DFT results

L12 PtNi3 [Pm-3m], +0.5% biaxial strain in the (001) plane
functional: PBEsol+DMFT
maximum long-time d-shell magnetic moment in the paramagnetic phase: 0.336 μ_B
largest equal-time local magnetic moment of any d shell: 1.057 μ_B
quasi-particle mass in units of the bare band mass: 2.022

Zr2TiSe3Te3 [P3m1]
functional: PBEsol+DMFT
maximum long-time d-shell magnetic moment in the paramagnetic phase: 0.092 μ_B
largest equal-time local magnetic moment of any d shell: 1.518 μ_B
quasi-particle mass in units of the bare band mass: 1.075

ZrTiTe4 [P2/m]
functional: PBEsol+DMFT
maximum long-time d-shell magnetic moment in the paramagnetic phase: 0.152 μ_B
largest equal-time local magnetic moment of any d shell: 1.530 μ_B
quasi-particle mass in units of the bare band mass: 1.104

TiZrZn2 [P4/mmm]
functional: PBEsol+DMFT
maximum long-time d-shell magnetic moment in the paramagnetic phase: 0.138 μ_B
largest equal-time local magnetic moment of any d shell: 1.740 μ_B
quasi-particle mass in units of the bare band mass: 1.136